HfO2 (space group Pca21), N on O's site next to Sr on Hf's site, charge 0, spin 1/2, on the O site with 3 Hf at a mean 2.10 Å, about C1 symmetry, nucleus: O with 3 Hf at 1.99 to 2.18 Å, 2.72 Å from the atom with the most spin | PBEsol on HSE06 geometries (remark: the electron may be partly the host's own) | isotropic ¹⁷O hyperfine coupling a -5.08 MHz | axial ¹⁷O hyperfine coupling b (A∥ = a + 2b) -3.74 MHz | quadrupole coupling eQVzz/h of ¹⁷O 0.95 MHz | net spin on the atom (in its Voronoi cell) 0.022 electrons
theta-Al2O3, H_i-F_O complex, charge -1, spin 1/2, on the O site with 3 Al at a mean 1.83 Å, about C1 symmetry, nucleus: O with 3 Al at 1.78 to 1.85 Å, 3.37 Å from the atom with the most spin | DD-PBE0 on HSE06 geometries (remark: this charge is never the stable one) | isotropic ¹⁷O hyperfine coupling a -78.2 MHz | axial ¹⁷O hyperfine coupling b (A∥ = a + 2b) -5.22 MHz | quadrupole coupling eQVzz/h of ¹⁷O 3.07 MHz | net spin on the atom (in its Voronoi cell) 0.056 electrons